Simulation summary

Within ωB97M-V/C-PCM//B3LYP-D4 with no outer waters, the reaction [IrCl5(H2O)]²⁻ + Cl⁻ ⇌ [IrCl6]³⁻ + H2O in aqueous solution (remark: the same calculation in ωB97M-V/SMD missed its lab check) is found to have a binding constant expressed as log10 K at 25 °C of 0.7. Within ωB97M-V/C-PCM//B3LYP-D4 with no outer waters, the complexation equilibrium [Ni(H<sub>2</sub>O)<sub>6</sub>]²⁺ + HPO<sub>4</sub>²⁻ ⇌ [Ni(HPO<sub>4</sub>)(H<sub>2</sub>O)<sub>5</sub>] + H<sub>2</sub>O in water (ligand, in any protonation state: phosphate) (remark: the same calculation in ωB97M-V/SMD missed its lab check) is found to have a binding constant expressed as log10 K at 25 °C of 22.8. Within ωB97M-V/C-PCM//B3LYP-D4 with no outer waters, the aqueous equilibrium [Bi(H2O)8]³⁺ + NO3⁻ ⇌ [Bi(NO3)(H2O)7]²⁺ + H2O (ligand, in any protonation state: nitrate) (remark: the same calculation in ωB97M-V/SMD missed its lab check) is found to have a binding constant expressed as log10 K at 25 °C of 4.6. Within PBE0-D3(BJ)/SMD//B3LYP-D4 with no outer waters, the aqueous equilibrium [Ag(H2O)5]⁺ + C2H3O2⁻ ⇌ [Ag(C2H3O2)(H2O)2] + 3 H2O (ligand, in any protonation state: acetate) (remark: the same calculation in ωB97M-V/SMD missed its lab check; the method's mean absolute error on like measurements is 8.8 log units; a structure keeps a stray imaginary mode) is found to have a binding constant expressed as log10 K at 25 °C of 6.1. Within PBE0-D3(BJ)/SMD//B3LYP-D4 with 12 explicit outer waters, the aqueous binding of HPO<sub>4</sub>²⁻ to [Sn(H<sub>2</sub>O)<sub>5</sub>]²⁺ yielding [Sn(HPO<sub>4</sub>)(H<sub>2</sub>O)<sub>3</sub>] + 2 H<sub>2</sub>O (ligand, in any protonation state: phosphate) (remark: the same calculation in ωB97M-V/SMD missed its lab check; the method's mean absolute error on like measurements is 2.2 log units) is found to have a binding constant expressed as log10 K at 25 °C of 6.1. the complex formation step Ni(HO<sub>2</sub>)<sub>2</sub>(H<sub>2</sub>O)<sub>4</sub> + HO<sub>2</sub>⁻ ⇄ Ni(HO<sub>2</sub>)<sub>3</sub>(H<sub>2</sub>O)<sub>3</sub>⁻ + H<sub>2</sub>O in aqueous medium (ligand, in any protonation state: peroxide) was studied in r²SCAN-D4/SMD//B3LYP-D4 with no outer waters (remark: the same calculation in ωB97M-V/SMD missed its lab check; the method's mean absolute error on like measurements is 8.8 log units), where its binding constant expressed as log10 K at 25 °C equals 10.9. the aqueous equilibrium [Bi(H2O)8]³⁺ + H2PO4⁻ ⇌ [Bi(H2PO4)(H2O)7]²⁺ + H2O (ligand, in any protonation state: phosphate) was studied in PBE0-D3(BJ)/SMD//B3LYP-D4 with 12 explicit outer waters (remark: the same calculation in ωB97M-V/SMD missed its lab check; the method's mean absolute error on like measurements is 2.2 log units), where its binding constant expressed as log10 K at 25 °C equals 2.8. aqueous complex formation ([Sn(H<sub>2</sub>O)<sub>5</sub>]^2+ + C<sub>6</sub>H<sub>4</sub>N<sub>3</sub>^- = [Sn(C<sub>6</sub>H<sub>5</sub>N<sub>3</sub>)(OH)(H<sub>2</sub>O)<sub>2</sub>]^+ + 2 H<sub>2</sub>O) (ligand, in any protonation state: benzotriazole) was studied in PBE0-D3(BJ)/SMD//B3LYP-D4 with 12 explicit outer waters (remark: the same calculation in ωB97M-V/SMD missed its lab check; the method's mean absolute error on like measurements is 2.2 log units), where its binding constant expressed as log10 K at 25 °C equals 2.2. Within r²SCAN-D4/SMD//B3LYP-D4 with no outer waters, [Cu(NH<sub>3</sub>)<sub>2</sub>(H<sub>2</sub>O)<sub>4</sub>]²⁺ + NH<sub>3</sub> = [Cu(NH<sub>3</sub>)<sub>3</sub>(H<sub>2</sub>O)<sub>2</sub>]²⁺ + 2 H<sub>2</sub>O (aqueous) (remark: the same calculation in ωB97M-V/SMD missed its lab check; the method's mean absolute error on like measurements is 8.8 log units) is found to have a binding constant expressed as log10 K at 25 °C of 6.2. the aqueous complexation reaction [MnCl(H<sub>2</sub>O)<sub>5</sub>]⁺ + Cl⁻ = [MnCl<sub>2</sub>(H<sub>2</sub>O)<sub>4</sub>]⁰ + H<sub>2</sub>O was studied in PBE0-D3(BJ)/SMD//B3LYP-D4 with 12 explicit outer waters (remark: the same calculation in ωB97M-V/SMD missed its lab check; the method's mean absolute error on like measurements is 2.2 log units), where its binding constant expressed as log10 K at 25 °C equals 1.3. Within PBE0-D3(BJ)/SMD//B3LYP-D4 with 12 explicit outer waters, [Ni(H<sub>2</sub>O)<sub>6</sub>]²⁺ + HS⁻ = [Ni(HS)(H<sub>2</sub>O)<sub>5</sub>]⁺ + H<sub>2</sub>O (aqueous) (ligand, in any protonation state: sulfide) (remark: the same calculation in ωB97M-V/SMD missed its lab check; the method's mean absolute error on like measurements is 2.2 log units) is found to have a binding constant expressed as log10 K at 25 °C of 5.5. Within DLPNO-CCSD(T)/CBS//B3LYP-D4 plus ωB97M-V/SMD solvation with no outer waters, the aqueous equilibrium [AuCl(H2O)3]²⁺ + Cl⁻ ⇌ [AuCl2(H2O)2]⁺ + H2O (remark: the same calculation in ωB97M-V/SMD missed its lab check; the method's mean absolute error on like measurements is 9.5 log units) is found to have a binding constant expressed as log10 K at 25 °C of 27.7. [Ru(NH<sub>3</sub>)<sub>2</sub>(H<sub>2</sub>O)<sub>4</sub>]²⁺(aq) + NH<sub>3</sub>(aq) ⇌ [Ru(NH<sub>3</sub>)<sub>3</sub>(H<sub>2</sub>O)<sub>3</sub>]²⁺(aq) + H<sub>2</sub>O was studied in r²SCAN-D4/SMD//B3LYP-D4 with no outer waters (remark: the same calculation in ωB97M-V/SMD missed its lab check; the method's mean absolute error on like measurements is 8.8 log units), where its binding constant expressed as log10 K at 25 °C equals 9.3. Within PBE0-D3(BJ)/SMD//B3LYP-D4 with no outer waters, the ligand substitution [Ru(H<sub>2</sub>O)<sub>6</sub>]³⁺ + CO<sub>3</sub>²⁻ → [Ru(HCO<sub>3</sub>)(OH)(H<sub>2</sub>O)<sub>4</sub>]⁺ + H<sub>2</sub>O in water (ligand, in any protonation state: carbonate) (remark: the same calculation in ωB97M-V/SMD missed its lab check; the method's mean absolute error on like measurements is 8.8 log units) is found to have a binding constant expressed as log10 K at 25 °C of 35.8. Within r²SCAN-D4/SMD//B3LYP-D4 with no outer waters, the aqueous ligand exchange [Fe(H<sub>2</sub>O)<sub>6</sub>]²⁺ + Cl⁻ → [FeCl(H<sub>2</sub>O)<sub>5</sub>]⁺ + H<sub>2</sub>O (remark: the same calculation in ωB97M-V/SMD missed its lab check; the method's mean absolute error on like measurements is 8.8 log units) is found to have a binding constant expressed as log10 K at 25 °C of 8.8. the aqueous complexation reaction [VOF(H<sub>2</sub>O)<sub>4</sub>]⁺ + F⁻ = [VOF<sub>2</sub>(H<sub>2</sub>O)<sub>3</sub>]⁰ + H<sub>2</sub>O was studied in ωB97M-V/C-PCM//B3LYP-D4 with no outer waters (remark: the same calculation in ωB97M-V/SMD missed its lab check), where its binding constant expressed as log10 K at 25 °C equals 20.9.